Computed values

compound; case; theory; remark; change in oxygen K-edge X-ray absorption onset energy from that of the same atom without the defect [eV]; O K-edge XAS spectral centroid relative to that of the same atom in the absence of the defect [eV]
amorphous oxide of In and Ga in the atomic ratio 1:2; "O atom (neighbours Ga at 1.75 Å (which has 3 O), In at 2.15 Å (5 O), In at 2.26 Å (7 O); 2.79 Å from the defect) at an O vacancy (charge +2; the missing O was bonded to 2 Ga; nearest metals Ga at 2.2 Å, Ga at 2.7 Å, Ga at 2.9 Å, In at 3.4 Å and In at 3.5 Å)"; LAK with a full core hole on r²SCAN geometries; "such values missed their lab check; a learned potential made the glass"; -1.14; -0.23
amorphous oxide of In and Zn in the atomic ratio 5:1; "O atom (neighbours In at 2.06 Å (which has 5 O), In at 2.16 Å (5 O), In at 2.32 Å (6 O); 2.36 Å from the defect) at an O vacancy (charge +2; the missing O was bonded to 4 In; nearest metals In at 2.1 Å, In at 2.2 Å, In at 2.4 Å, In at 2.8 Å and In at 3.6 Å)"; LAK with a full core hole on r²SCAN geometries; "such values missed their lab check; a learned potential made the glass"; -1.29; 0.50